We ran DFT (PBEsol) on a (110)-oriented Ti₂MoAl surface (Fm3̄m) (t_film = 6.7 Å) and found that its mean NN distance is 2.656 Å, its film thickness t from the outermost nuclear positions is 4.444 Å and its closest atom–atom distance is 2.578 Å.
We ran DFT (PBE) on a (112̄0)-oriented CrNbC₂ surface (P6̄m2) (t_film = 5.8 Å) (remark: doubtful) and found that its E_surf is 2.59 J/m².